Formula & Space group & System & Functional & Remark & CBM effective mass [mₑ] \\
\hline
C$_{26}$H$_{16}$O$_{2}$ & P2$_{1}$/c, monoclinic & +2% biaxial strain in the (010) plane & r²SCAN+D3(BJ)-ATM & - & 1.85 \\
C$_{10}$H$_{6}$Te$_{2}$ & P$\bar{1}$, triclinic & -3.6% biaxial strain in the (001) plane & r²SCAN+D3(BJ) & - & 1.42 \\
KAlSe$_{2}$ & I$\bar{4}$2d, tetragonal & - & LDA & - & 0.24 \\
chalcostibite copper antimony disulfide & Pnma, orthorhombic & -2.4% uniaxial strain along [010] & GGA-PBEsol & - & 0.75 \\
C$_{2}$H$_{12}$Tl$_{2}$N$_{2}$ & P2$_{1}$/c, monoclinic & - & MVS & doubtful & 1.20 \\
barium platinate & P6$_{3}$/mmc, hexagonal & - & vdW-DF3-opt2 & - & 0.90 \\
Rb$_{3}$TaTe$_{4}$ & I$\bar{4}$3m, cubic & - & r²SCAN+rVV10 & - & 0.81 \\
Pb2MgS3 & I4/mmm & - & r²SCAN & doubtful & 0.32 \\
CuFeBr$_{2}$I$_{2}$ & P1, triclinic & -1% biaxial strain in the (001) plane & r²SCAN+rVV10 & - & 4.65 \\
InGa$_{5}$Te$_{3}$Se$_{3}$ & Cm, monoclinic & +1% biaxial strain in the (001) plane & rev-vdW-DF2 & - & 0.15 \\
Fr2AsOF5 & I4mm & -2.4% uniaxial strain along [110], other dimensions held & MVS & - & 0.69 \\
C$_{12}$H$_{12}$CrO$_{6}$ & R3, rhombohedral & - & r²SCAN+rVV10 & doubtful: the result may have an error that comes from the set-up or the analysis & 5.68 \\
germanium tetrafluoride & C2/c, monoclinic & - & rVV10 & - & 0.71 \\
Pb$_{3}$HgTe$_{4}$ & P1, triclinic & P1 order with 46% unlike pairs & r²SCAN & - & 0.25 \\
pyrite-type GeN$_{2}$ & - & - & MS2 & - & 0.52 \\
Sr$_{2}$BiNbO$_{6}$ & C2/m, monoclinic & - & GGA-PBEsol & - & 0.47 \\